Calculated properties

Q: What does a collision-limit estimate on PBE0-D3(BJ) give for the gas-phase reaction SeMe(OSiMe3) → SeMe + OSiMe3 (remark: not checked against measurements)?
A: The common logarithm of an upper bound on the high-pressure-limit rate constant in s⁻¹ at 200 °C is -10.4, the common logarithm of an upper bound on the high-pressure-limit rate constant in s⁻¹ at 300 °C is -5.3 and the common logarithm of an upper bound on the high-pressure-limit rate constant in s⁻¹ at 400 °C is -1.8.

Q: What does a collision-limit estimate on PBE0-D3(BJ) give for the gas-phase reaction Cr(CO)5(PEt3) → Cr(CO)5 + PEt3 (remark: not checked against measurements)?
A: The common logarithm of an upper bound on the high-pressure-limit rate constant in s⁻¹ at 200 °C is -4.4, the common logarithm of an upper bound on the high-pressure-limit rate constant in s⁻¹ at 300 °C is -0.1 and the common logarithm of an upper bound on the high-pressure-limit rate constant in s⁻¹ at 400 °C is 2.9.